DFT results

compound & space group & system & theory & calculated band gap [eV] \\
\hline
ordered Mg$_{0.5}$Hg$_{0.5}$S & Pmn2$_1$ & - & HSE06 & 2.64 \\
CsAg$_2$Bi & Pmmn & lattice parameters set to CsNa$_2$Bi values & LDA & 0.00 \\
BaRhZn$_2$ & R-3m & - & HSE03+SOC & 0.00 \\
NiCu$_3$Al$_4$ & P4/mmm & - & SOGGA & 0.00 \\
Cs2SrPb2Se2S2 & C2/m & - & LDA & 1.25 \\
Zr$_2$NbRh & P4/mmm & lattice parameters set to Zr$_2$NbAu values & HSE06 & 0.00 \\
TiAl$_2$ & P6$_2$22 & lattice parameters set to TiSi$_2$ values & TM & 0.00 \\
tetragonal KN3 & I4/mcm & - & HSE06 & 5.53 \\